DFT results

Formula; Case; Functional; Remark; Result
copper on Al sites in the Al3Sc(111) / N-terminated WC-type TaN(0001) coincidence interface; areal solute density 1/0.87 nm⁻², commensurate 1:4 surface cells, θ = 0°, ε(TaN) = -1.6%, -1.6%; RPBE; "not checked against measurements; an idealized interface, with no sites tried inside the TaN"; E_seg at the most stable segregation site, relative to a substitutional site in bulk Al3Sc (negative if bound) 0.10 eV
Zn substituting for Sc at the Σ5 (310)[001] symmetric tilt grain boundary in L12 Al3Sc; one solute atom per 1.06 nm²; DFT-PBEsol; not checked against measurements; E_seg at the most stable segregation site, relative to a substitutional site in bulk Al3Sc (negative if bound) -0.95 eV
Cu substituting for Sc at the coincidence interface of Al3Sc(111) with N-terminated wurtzite AlN(000-1); areal solute density 1/1.16 nm⁻², commensurate 4:13 surface cells, θ = 13.9°, ε(AlN) = 3.2%, 3.2%; DFT-r2SCAN; "not checked against measurements; an idealized interface, with no sites tried inside the AlN"; E_seg at the most stable segregation site, relative to a substitutional site in bulk Al3Sc (negative if bound) -1.61 eV
Co substituting for Sc at the coincidence interface of Al3Sc(111) with two sheets of graphene; one solute atom per 0.87 nm², matched at 3:16 surface cells, rotated by 30°, graphene strained by 1.8% and 1.8%; RPBE+D4; "not checked against measurements; an idealized interface, with no sites tried inside the graphene"; E_seg at the most stable segregation site, relative to a substitutional site in bulk Al3Sc (negative if bound) -0.47 eV
Mn substituting for Al at the coincidence interface of Al3Sc(111) with Ti-terminated TiN(111); substitutional solute on the Al sublattice at 3.6 Å from the interfacial plane, 0.87 nm² per solute, 1:4 supercell matching, rotation 0°, in-plane strain in TiN of -3.4% and -3.4%; DFT-r2SCAN; "not checked against measurements; an idealized interface, with no sites tried inside the TiN"; bulk-to-segregation-site energy difference for the solute, substitutional in bulk Al3Sc as reference (negative = exothermic segregation) 0.10 eV